Task: estimate the HSE06 on r²SCAN+rVV10 geometries result for Al-doped tetragonal (P42/nmc) Hf<sub>0.5</sub>Zr<sub>0.5</sub>O<sub>2</sub> with Al on 6.25% of cation sites and compensating vacancies on 1.56% of O sites (clamped to the polar phase's (111) plane at 0% biaxial strain, in its own lowest orientation, one quasi-random Hf15Zr15Al2O63 cell) (remark: not checked against measurements; the tetragonal cell is distorted, and is tetragonal only on average).
Answer: computed E<sub>gap</sub> (counting any defect levels) 5.7 eV